Computed values

compound  space group  system  functional  remark  result
Ga3AlP4  P-43m  Cd on Al's site, an ordered alloy  HSE06 hybrid DFT  not checked against measurements  most positive thermodynamically stable charge state 0.00 e; lower limit of the stable charge states -1 e
ZB GaAs  -  N(As)–v(Ga) pair, charge -1, C3v symmetry  r2SCAN meta-GGA  the ground state's spin is unsure; the cell may be too small  mean N–Ga distance over 3 neighbors of the defect N atom in a 64-site cell with one k-point 1.934 angstrom; net integrated spin magnetization 2 μB
clean bixbyite In₂O₃(111) surface  -  C atom (bonded to 3 H and C; 2.3 Å above the adsorbate-free surface's top heavy atom; one of 3 alike) of intact adsorbed Hf(NEtMe)4, coverage 0.56 per nm²  HSE06 ΔSCF on r²SCAN+rVV10 geometries  its lab check passed, but had no case like this  binding energy Eb of the carbon 1s level with respect to the vacuum level of the surface without adsorbates (calibrated to one measured line) 289.88 eV
PtAl₂  No. 225  fluorite-type structure, under a constant hydrostatic pressure of 8 GPa, in shear on (001) along [110], other stresses relaxed, stress and strain counted from the hydrostatic state  r2SCAN meta-GGA  not checked against measurements; in r2SCAN an instability sets in before the peak  theoretical strength in shear τth (first local maximum of the Cauchy stress) 9.13 GPa; critical engineering shear strain at the stress peak 31.5 %
wz-CdSe (P6_3mc) with 2.78% Ga substitution on the Cd sublattice, 4.9×10²⁰ cm⁻³  -  periodic array of neutral dopants, at the undoped r2SCAN+rVV10 lattice, no spin-orbit coupling  TASK on r²SCAN geometries  the same calculation in HSE06 missed its lab check  electron optical mass parallel to c for the rigid-band host at equal carrier concentration 0.311 mₑ; in-plane (⊥ c) electron optical mass for the rigid-band host at equal carrier concentration 0.357 mₑ
the reaction Si2Cl6* → 2 SiCl3* on Si-terminated CoSi2(111) precovered with 8.1 Cl per nm²  -  1.12 nm² cell  harmonic transition-state theory on RPBE//rev-vdW-DF2  the surface itself rearranges; the barrier may be too high, as the path starts above the reactants' lowest state; the layer rearranges into a higher form than its reference, and a lower one may exist; only an estimate, as no saddle converged; may be too fast, as any rise to the separated fragments isn't counted; further bonds break past the saddle; the reactant is unbound in this method, so this means little  200 °C forward rate constant, log10(k/s⁻¹) -78.6; 300 °C forward rate constant, log10(k/s⁻¹) -62.8; 400 °C forward rate constant, log10(k/s⁻¹) -51.7
solid Cr(C10H12O)(CO)3 (C10H12O has SMILES OC1CCCc2ccccc21)  -  molecular crystal, space group P21/c, 8 formula units per primitive cell  r²SCAN-D4//rev-vdW-DF2  the same calculation in rev-vdW-DF2 missed its lab check on differences between like compounds  energy of sublimation in the static-lattice approximation 125.5 kJ mol⁻¹; ΔH_subl at 298 K (est., static energy less 2RT) 120.5 kJ mol⁻¹; D4 vdW part of the vibrationless sublimation energy 62.4 kJ mol⁻¹
dimerized Si₀.₅Ge₀.₅(100)-(2×1) with all dimer atoms singly capped by hydrogen  -  etch step (*GeH)(*Si)2Si(OH) + H2O(g) + H2O(g) → (*Si)2Si(OH)2 + *GeH2 + H2O(g) (H2O breaking the Si-Ge dimer bond, with a second H2O as the proton's relay), at the Si that starts bonded to O at 1.66, Si at 2.35, Si at 2.36 and Ge at 2.47 Å, whose 2.47 Å bond breaks, 1.22 nm² cell  HSE06-D3(BJ)//r²SCAN+rVV10  not checked against measurements; one random arrangement of the alloy  combined adsorption energy E_ads of both molecules in the pre-reaction complex (negative if favourable) -0.83 eV; net energy change from isolated reactants to isolated products -0.89 eV; final-state energy relative to the separated reactants (products still adsorbed) -1.18 eV; desorption energy E_des of the volatile product 0.29 eV
initially clean Si(111)-(2×2) adatom–rest-atom surface after adsorption of 10.4 Br atoms per nm²  -  removal of one surface atom as SiBr2(g), 1.53 nm² cell  RPBE//r²SCAN+rVV10  not checked against measurements; a rebuilt layer, which a real surface needn't reach; an upper bound  E_rem, lowest value among the sites found, any ligands sourced from the surface 0.78 eV
ligand-exchange pathway from TiH₂Cl₂ + SiH₄ to TiH₃Cl + SiH₃Cl in the gas phase  -  -  collision-limit rate theory on PW6B95-D3(BJ)//ωB97X-D3(BJ)  not checked against measurements; no saddle was found, and the real rate may be far lower; the pair may lose H2 instead; one step's saddle wasn't found in DFT  log10 of an upper limit on the rate constant (cm³ molecule⁻¹ s⁻¹) at 100 °C in the high-pressure limit -26.2; log10 of an upper limit on the rate constant (cm³ molecule⁻¹ s⁻¹) at 200 °C in the high-pressure limit -22.5; log10 of an upper limit on the rate constant (cm³ molecule⁻¹ s⁻¹) at 300 °C in the high-pressure limit -20.1; log10 of an upper limit on the rate constant (cm³ molecule⁻¹ s⁻¹) at 400 °C in the high-pressure limit -18.3
GaN in the flat-layer P6_3/mmc-type hexagonal structure (planarity imposed), with Be on 12.5% and Ti on 12.5% of cation sites  -  stress-free, one quasi-random Ga36Be6Ti6N48 cell  HSE06 on r²SCAN+rVV10 geometries  this method missed its lab check  calculated E_gap (counting any defect levels) 2.4 eV
rhombohedral LaAlO₃  -  v(La), net spin 1 μB at charge -2 and 0 μB at charge -3  HISS  such values missed their lab check  vertical photoluminescence energy for electron capture at charge -2 3.36 eV; vertical photoionization energy for hole emission from charge state -2 2.80 eV
hydrogen-occupied oxygen vacancy (one H) in a-In-Sn-Zn-O, metal atomic ratio In:Sn:Zn = 1:1:1  -  mean over sites, Fermi level at the conduction band minimum, against ½O2 and ½H2  HSE06 (relaxed in HSE06)  a learned potential made the glass; not checked against measurements  defect formation energy E^f[X^q] for q = +1 2.97 eV
a-GaZnO (Ga:Zn = 1:5)  -  Ga atom (neighbours O at 1.83, 1.89 and 1.89 Å; nearest metal Zn at 2.73 Å; 1.82 Å from the defect) with the most spin in its sphere at an O vacancy holding one H (charge 0; as H on metal; the missing O was bonded to 2 Ga and 1 Zn; nearest metals Ga at 1.8 Å, Ga at 1.8 Å, Zn at 1.9 Å, Zn at 3.3 Å and Zn at 3.4 Å)  LAK on r²SCAN geometries  not checked against measurements; a learned potential made the glass; it may ionize in a larger cell; the isotropic part lacks core polarization; this form is never the stable one in HSE06  isotropic hyperfine parameter for ⁶⁹Ga 3129 MHz; ⁶⁹Ga hyperfine tensor eigenvalue closest to zero 3044 MHz; ⁶⁹Ga hyperfine coupling Ayy (intermediate-magnitude principal value) 3044 MHz; largest-magnitude principal component of the gallium-69 hyperfine interaction 3300 MHz
HfO₂-on-SiO₂ dielectric stack on the (001) surface of silicon  -  O vacancy (charge 0; 2.1 Å into the amorphous SiO2 from the SiO2/HfO2 interface nearest the channel's upper face; nearest its centre are Si at 1.3 Å, Si at 1.3 Å and O at 2.2 Å) in a stack  PBEsol on HSE06 geometries  atoms' shifts narrowly missed their lab check; one small model of the interface  defect-induced initial-state O 1s CLS of a single atom at 2.7 Å from the centre of the defect -0.06 eV; defect-induced initial-state Si 2p CLS of a single atom at 3.4 Å from the centre of the defect 0.08 eV; change in O 1s binding energy on introducing the defect (initial-state model, single atom, lower in value of 2 kinds of site 3.5 Å from the defect centre) -0.05 eV; initial-state ΔBE(O 1s) due to the defect (single atom, higher ΔBE of 2 site types 3.5 Å from defect center) 0.04 eV; defect-induced initial-state O 1s CLS of a single atom at 3.6 Å from the centre of the defect 0.01 eV; defect-induced initial-state Si 2p CLS of a single atom at 3.6 Å from the centre of the defect 0.02 eV
Ti-O bond-breaking reaction in aqueous etching of Ti silicate by the F⁻ ion (cluster model TiF₃-OSi(OH)₃)  -  3 further explicit waters, etchant at 1 mol/L, a path on which the metal first binds the new group  ωB97M-V/C-PCM//B3LYP-D4  this method missed its lab check; the metal has fewer neighbors than in many solids, so may react far more easily than its film; the metal may hold too few waters; ωB97M-V's barriers on metals are below measured ones; forms with a further bridge, which can be much lower, were left out  activation free energy at 25 °C (largest rise from the reactants or any earlier minimum) 43.5 kJ mol⁻¹; log10 k (Eyring, per bond, k in s⁻¹, 25 °C, 1 M etchant) 5.2